{"formula": "surface step MoBr4* + H* ⟶ MoBr3* + HBr* on Mo5Si3(110) terminated by Si", "xc": "harmonic transition-state theory on r²SCAN+rVV10//rev-vdW-DF2", "remark": "the same calculation in rev-vdW-DF2 missed its lab check on barriers; the path's real top is probably higher; only an estimate, as no saddle converged", "log10 k_fwd (s⁻¹ per site, unit coverages) at 200 °C": -13.8, "log10 k_fwd (s⁻¹ per site, unit coverages) at 300 °C": -8.7, "log10 k_fwd (s⁻¹ per site, unit coverages) at 400 °C": -5.1, "log10 of the reverse reaction rate per site in s⁻¹ at unit coverages and 300 °C": -11.0}
{"formula": "the reaction IrO(acac)* → IrO* + acac* on Ir(100)", "case": "acac: acetylacetonate", "xc": "harmonic transition-state theory on r²SCAN+rVV10//rev-vdW-DF2", "remark": "the same calculation in rev-vdW-DF2 missed its lab check on barriers; the barrier may be too low, as DFT didn't follow the whole path", "decadic logarithm of the forward rate coefficient in s⁻¹ at 200 °C": 1.9, "decadic logarithm of the forward rate coefficient in s⁻¹ at 300 °C": 3.9, "decadic logarithm of the forward rate coefficient in s⁻¹ at 400 °C": 5.3, "log10 of the reverse reaction rate per site in s⁻¹ at unit coverages and 300 °C": -5.8}
{"formula": "dissociation of adsorbed NH3 into adsorbed NH2 and H on the Si/Ti-terminated Ti5Si3(0001) surface", "xc": "harmonic transition-state theory on rev-vdW-DF2", "remark": "this method missed its lab check on barriers; the program warned about an electronic state", "decadic logarithm of the forward rate coefficient in s⁻¹ at 200 °C": 7.2, "decadic logarithm of the forward rate coefficient in s⁻¹ at 300 °C": 8.1, "decadic logarithm of the forward rate coefficient in s⁻¹ at 400 °C": 8.8, "log10 of the reverse reaction rate per site in s⁻¹ at unit coverages and 300 °C": -7.2, "log10 of the reactive sticking coefficient at 300 °C": 0.0}
{"formula": "Al(CH3)3I* → Al(CH3)3* + I* step on the (001) face of Al/Cu-terminated η2-CuAl, indexed with b < c < a", "xc": "harmonic transition-state theory on r²SCAN+rVV10//rev-vdW-DF2", "remark": "the same calculation in rev-vdW-DF2 missed its lab check on barriers; only an estimate, as no saddle converged", "decadic logarithm of the forward rate coefficient in s⁻¹ at 200 °C": 8.6, "decadic logarithm of the forward rate coefficient in s⁻¹ at 300 °C": 9.5, "decadic logarithm of the forward rate coefficient in s⁻¹ at 400 °C": 10.1, "log10 of the reverse reaction rate per site in s⁻¹ at unit coverages and 300 °C": 5.3}
{"formula": "the reaction MoCp(CO)2(NO)* → Mo(CO)2(NO)* + (Cp)* on Mo(110) precovered with 9.1 CO per nm²", "case": "1.75 nm² cell", "xc": "harmonic transition-state theory on r²SCAN+rVV10//rev-vdW-DF2", "remark": "the same calculation in rev-vdW-DF2 missed its lab check on clean surfaces' barriers; an adsorbed state may be short-lived; a lower path may have been missed; only an estimate, as no saddle converged; may be too fast, as any rise to the separated fragments isn't counted", "decadic logarithm of the forward rate coefficient in s⁻¹ at 200 °C": -33.7, "decadic logarithm of the forward rate coefficient in s⁻¹ at 300 °C": -24.8, "decadic logarithm of the forward rate coefficient in s⁻¹ at 400 °C": -18.5}
{"formula": "adsorbed CH3CH → adsorbed CH2CH + adsorbed H on θ-CuAl2(101) with Al/Cu termination", "xc": "harmonic transition-state theory on r²SCAN+rVV10//rev-vdW-DF2", "remark": "the same calculation in rev-vdW-DF2 missed its lab check on barriers", "decadic logarithm of the forward rate coefficient in s⁻¹ at 200 °C": 2.3, "decadic logarithm of the forward rate coefficient in s⁻¹ at 300 °C": 4.1, "decadic logarithm of the forward rate coefficient in s⁻¹ at 400 °C": 5.4, "log10 of the reverse reaction rate per site in s⁻¹ at unit coverages and 300 °C": 2.5}
{"formula": "dissociation of adsorbed CH3CH(CH3)OH into CH3C(CH3)OH* and H* on Rh(111) bearing 1.3 hexafluoroacetylacetonate per nm²", "case": "1.57 nm² cell, hfac: hexafluoroacetylacetonate", "xc": "harmonic transition-state theory on RPBE//rev-vdW-DF2", "remark": "may be too fast, as any rise to the separated fragments isn't counted", "decadic logarithm of the forward rate coefficient in s⁻¹ at 200 °C": 1.8, "decadic logarithm of the forward rate coefficient in s⁻¹ at 300 °C": 3.8, "decadic logarithm of the forward rate coefficient in s⁻¹ at 400 °C": 5.3}
{"formula": "reaction HfHCpCl* → HfHCl* + (Cp)* on Hf/N-terminated HfN(100)", "xc": "harmonic transition-state theory on r²SCAN+rVV10//rev-vdW-DF2", "remark": "the same calculation in rev-vdW-DF2 missed its lab check on barriers; close to its periodic image, so may depend on the cell's size; a much lower path may exist; DFT didn't follow the whole path", "decadic logarithm of the forward rate coefficient in s⁻¹ at 200 °C": -3.1, "decadic logarithm of the forward rate coefficient in s⁻¹ at 300 °C": -0.2, "decadic logarithm of the forward rate coefficient in s⁻¹ at 400 °C": 1.7, "log10 of the reverse reaction rate per site in s⁻¹ at unit coverages and 300 °C": 6.2}
{"formula": "the reaction HfCp2* + H* → Hf(Cp)* + CpH* on Si-terminated HfSi(210) (axes b < c < a)", "xc": "harmonic transition-state theory on RPBE//rev-vdW-DF2", "remark": "the saddle is only one stage's, and another may be higher; a lower path, on which other bonds change too, may exist; DFT didn't follow the whole path", "log10 k_fwd (s⁻¹ per site, unit coverages) at 200 °C": -0.4, "log10 k_fwd (s⁻¹ per site, unit coverages) at 300 °C": 2.1, "log10 k_fwd (s⁻¹ per site, unit coverages) at 400 °C": 3.9, "log10 of the reverse reaction rate per site in s⁻¹ at unit coverages and 300 °C": 6.0}
{"formula": "reaction Al(N(CH3)2)3* → Al(N(CH3)2)2* + N(CH3)2* on Al/Ni-terminated NiAl(110) precovered with 21.9 Ni per nm²", "case": "1.64 nm² surface supercell", "xc": "harmonic transition-state theory on r²SCAN+rVV10//rev-vdW-DF2", "remark": "the same calculation in rev-vdW-DF2 missed its lab check on clean surfaces' barriers; may include the slab's own magnetism; the program warned about an electronic state; may be too fast, as any rise to the separated fragments isn't counted", "decadic logarithm of the forward rate coefficient in s⁻¹ at 200 °C": 7.0, "decadic logarithm of the forward rate coefficient in s⁻¹ at 300 °C": 8.1, "decadic logarithm of the forward rate coefficient in s⁻¹ at 400 °C": 8.9, "log10 of the reactive sticking coefficient at 300 °C": 0.0}
{"formula": "step CH3CH(CH3)OH* → CH3CH(CH2)OH* + H* on TMM-precovered Ru(0001) (2.9 TMM/nm²)", "case": "1.02 nm² cell, tmm: trimethylenemethane", "xc": "harmonic transition-state theory on r²SCAN+rVV10//rev-vdW-DF2", "remark": "the same calculation in rev-vdW-DF2 missed its lab check on clean surfaces' barriers; may be too fast, as any rise to the separated fragments isn't counted", "decadic logarithm of the forward rate coefficient in s⁻¹ at 200 °C": 0.7, "decadic logarithm of the forward rate coefficient in s⁻¹ at 300 °C": 2.4, "decadic logarithm of the forward rate coefficient in s⁻¹ at 400 °C": 3.6, "log10 of the unblocked reaction probability per gas-surface encounter at 300 °C (no blocking by the layer)": -10.0}
{"formula": "elementary step WO2Cl2* → WOCl2* + O* on the Si termination of tetragonal WSi2(112) at 7.2 nm⁻² H precoverage", "case": "1.24 nm² surface supercell", "xc": "harmonic transition-state theory on rev-vdW-DF2", "remark": "this method missed its lab check on clean surfaces' barriers; the layer rearranges into a higher form than its reference, and a lower one may exist; may be too fast, as any rise to the separated fragments isn't counted", "decadic logarithm of the forward rate coefficient in s⁻¹ at 200 °C": 2.0, "decadic logarithm of the forward rate coefficient in s⁻¹ at 300 °C": 3.9, "decadic logarithm of the forward rate coefficient in s⁻¹ at 400 °C": 5.1}